compound; system; method; Si–Si_LG distance (LG: leaving group) [Å]; length of the new Si-F bond [Å]; bond angle between the newly attached and departing groups [deg]
the second intermediate in the aqueous cleavage of the Si-Si bond of SiH2-SiH2 in the ring SiH2(SiH2)3 (a cluster model of amorphous silicon) by F⁻; "3 further explicit waters, etchant at 1 mol/L, associative path; at this point: with the bond broken and a new group on the center"; B3LYP-D4/C-PCM; 4.387; 1.681; 132